{"formula": "CsAuSe (cesium gold selenide)", "sg": "#63", "case": "biaxial ε∥ = +1.5%, (001) plane", "xc": "PBEsol", "harmonic average of the effective mass of holes over crystal directions [m₀]": 0.782, "strain energy [meV per atom]": 1.157, "avg. in-plane stress (+ = tension) [GPa]": 0.355}
{"formula": "Ge3Hf3N8", "sg": "#6", "xc": "mBJ", "remark": "doubtful", "harmonic average of the effective mass of holes over crystal directions [m₀]": 2.347}
{"formula": "Pb2Cs2Cl5Br", "sg": "#65", "xc": "PW91", "harmonic average of the effective mass of holes over crystal directions [m₀]": 0.205}
{"formula": "GeSi6C7", "sg": "#160", "case": "+1% axial strain in the [11-20] direction", "xc": "PBE", "harmonic average of the effective mass of holes over crystal directions [m₀]": 0.596, "strain energy [meV per atom]": 1.449, "uniaxial stress σ (positive in tension) [GPa]": 4.302}
{"formula": "β-tridymite silica", "sg": "#194", "case": "-2.4% axial strain in the [11-20] direction", "xc": "LAK", "remark": "doubtful", "harmonic average of the effective mass of holes over crystal directions [m₀]": 1.513}
{"formula": "gamma-magnesium orthogermanate", "case": "+2% (110) biaxial strain, out-of-plane dimension fixed", "xc": "GLLB-SC", "remark": "doubtful", "harmonic average of the effective mass of holes over crystal directions [m₀]": 1.217}
{"formula": "ZrTiCl8 (zirconium titanium chloride)", "sg": "#3", "xc": "LDA", "remark": "doubtful", "harmonic average of the effective mass of holes over crystal directions [m₀]": 1.362}
{"formula": "SnHf2S3Se3", "case": "isolated sheet", "xc": "PBE", "harmonic average of the effective mass of holes over crystal directions [m₀]": 0.240}
{"formula": "sodium hexafluoroantimonate", "sg": "#225", "xc": "rev-vdW-DF2", "remark": "doubtful", "harmonic average of the effective mass of holes over crystal directions [m₀]": 4.914}
{"formula": "Ge2HfZrO6", "sg": "#107", "case": "pressurized to 6 GPa", "xc": "LDA", "harmonic average of the effective mass of holes over crystal directions [m₀]": 0.652}
{"formula": "Li2BiSbO4", "sg": "Pmma", "xc": "PBE", "harmonic average of the effective mass of holes over crystal directions [m₀]": 0.550}
{"formula": "cubic perovskite barium titanate", "case": "-0.5% axial strain in the [110] direction", "xc": "r2SCAN", "remark": "doubtful", "harmonic average of the effective mass of holes over crystal directions [m₀]": 1.188}
{"formula": "TlPbI3", "sg": "Pm-3m", "case": "at 2 GPa", "xc": "PBE", "harmonic average of the effective mass of holes over crystal directions [m₀]": 0.093}
{"formula": "ZnCdTe2 (zinc cadmium telluride)", "sg": "#156", "case": "-2.25% axial strain in the [11-20] direction", "xc": "optB88-vdW", "harmonic average of the effective mass of holes over crystal directions [m₀]": 0.193}
{"formula": "Y2Al5GaN8 (yttrium aluminum gallium nitride)", "sg": "#123", "xc": "PBEsol", "harmonic average of the effective mass of holes over crystal directions [m₀]": 0.431}
{"formula": "Pb2MgSe2Te", "sg": "#44", "xc": "GLLB-SC", "remark": "doubtful", "harmonic average of the effective mass of holes over crystal directions [m₀]": 0.294}
{"formula": "GeSi9", "sg": "#8", "case": "pressurized to 3 GPa", "xc": "PBEsol", "harmonic average of the effective mass of holes over crystal directions [m₀]": 0.212}
{"formula": "Ga4Br7 (gallium bromide)", "sg": "#166", "xc": "PBEsol", "harmonic average of the effective mass of holes over crystal directions [m₀]": 1.991}
{"formula": "Ag3BrI2", "sg": "#164", "xc": "WC", "remark": "doubtful", "harmonic average of the effective mass of holes over crystal directions [m₀]": 0.421}
{"formula": "SnZrO3 (tin zirconium oxide)", "sg": "#160", "xc": "PBEsol", "harmonic average of the effective mass of holes over crystal directions [m₀]": 0.892}
{"formula": "AsAl2BN4", "sg": "#8", "case": "pressurized to 4 GPa", "xc": "SCAN", "harmonic average of the effective mass of holes over crystal directions [m₀]": 1.018}
{"formula": "LuScZr2O7", "sg": "Imma", "xc": "PBEsol", "remark": "doubtful", "harmonic average of the effective mass of holes over crystal directions [m₀]": 1.154}
{"formula": "Al8Te3Se3S2", "sg": "#156", "xc": "PBE+D3(BJ)", "harmonic average of the effective mass of holes over crystal directions [m₀]": 0.324}
{"formula": "β-Sn3N4", "sg": "P63/m", "xc": "LDA", "harmonic average of the effective mass of holes over crystal directions [m₀]": 3.504}